Calculated properties

## Ag3Hg (space group Pm-3m), substitutional Sn on the Hg site, site fraction 1/8
DFT (r2SCAN) results
electronic density of states near the Fermi level (within about 0.4 eV): 0.261 states/eV per atom

## CuO (space group P42/mmc), Pb substituting for Cu, 25% Pb
hybrid DFT (HSE06) results
electronic density of states near the Fermi level (within about 0.4 eV): 0.247 states/eV per atom

## La5Ru2Zn (space group Fmmm)
hybrid DFT (HSE06) results
electronic density of states near the Fermi level (within about 0.4 eV): 0.789 states/eV per atom

## TaW3Se7Te (space group P3m1), substitutional S on the Te site, site fraction 1/4
rVV10 results
electronic density of states near the Fermi level (within about 0.4 eV): 0.229 states/eV per atom

## La6CuSe5 (space group C2/m), neutral La vacancy (site 2 of 2), 36-atom cell
DFT-PBEsol results
electronic density of states near the Fermi level (within about 0.4 eV): 0.629 states/eV per atom

## Zr2ZnIn (space group P4/mmm)
r²SCAN+SOC results
electronic density of states near the Fermi level (within about 0.4 eV): 0.781 states/eV per atom

## VO2 (space group I41/amd)
DFT-PBEsol results
electronic density of states near the Fermi level (within about 0.4 eV): 0.639 states/eV per atom
spin polarization near E_F: 89.78 %
largest single-site spin moment (m_max): 1.049 μ_B

## MgZnGaAl2 (space group I4mm), substitutional Li on the Mg site, site fraction 1/5
hybrid DFT (HSE06) results
electronic density of states near the Fermi level (within about 0.4 eV): 0.196 states/eV per atom

## HfZr3Se6Te2 (space group P3m1), substitutional Br on the Se site (site 2 of 6), site fraction 1/18
rVV10 results
electronic density of states near the Fermi level (within about 0.4 eV): 0.287 states/eV per atom

## Ti4CoSn (space group P4/mcc), substitutional In on the Sn site, site fraction 1/4
DFT (LDA) results
electronic density of states near the Fermi level (within about 0.4 eV): 1.383 states/eV per atom

## Zr2V3W (space group R-3m), neutral vanadium vacancy, 24-atom supercell
DFT-PBEsol results
electronic density of states near the Fermi level (within about 0.4 eV): 1.341 states/eV per atom

## TiFeCoGa (space group F-43m), neutral Fe vacancy, 32-atom supercell
hybrid DFT (HSE06) results
electronic density of states near the Fermi level (within about 0.4 eV): 0.227 states/eV per atom